First-principles data

[r2SCAN+U] Ru2Mg2Cu3KO12 (Pn-3): maximum on-site magnetic moment = 1.30 μB, μ0M = 0.00 T, ferromagnetic stabilization energy relative to the lowest competing magnetic order = -62 meV per magnetic atom
[r2SCAN meta-GGA] Sc2B (R-3m): maximum on-site magnetic moment = 0.05 μB, μ0M = 0.00 T, ferromagnetic stabilization energy relative to the lowest competing magnetic order = -14 meV per magnetic atom
[r2SCAN+U] Mo2TaO6 (P42nm): maximum on-site magnetic moment = 1.69 μB, μ0M = 0.00 T, ferromagnetic stabilization energy relative to the lowest competing magnetic order = -7 meV per magnetic atom
[r2SCAN+U] Mo2O5 (C2/c): maximum on-site magnetic moment = 1.51 μB, ferromagnetic stabilization energy relative to the lowest competing magnetic order = -1 meV per magnetic atom
[r2SCAN meta-GGA] In2W3Ti5 (Pmmm): maximum on-site magnetic moment = 1.03 μB, μ0M = 0.01 T, modulus of the electron spin polarization P(EF) = 0.00 %, ferromagnetic stabilization energy relative to the lowest competing magnetic order = -31 meV per magnetic atom
[r2SCAN+rVV10] Bi2Ni2S5 (P3): maximum on-site magnetic moment = 1.21 μB, μ0M = 0.00 T, modulus of the electron spin polarization P(EF) = 100 %
[r2SCAN+rVV10] Mn2TiGe (Fm-3m): maximum on-site magnetic moment = 3.10 μB, μ0M = 1.00 T, modulus of the electron spin polarization P(EF) = 9 %
[r2SCAN meta-GGA] IrAl2O6 (P-31c) (remark: the magnetic order is undecided): maximum on-site magnetic moment = 0.95 μB, μ0M = 0.00 T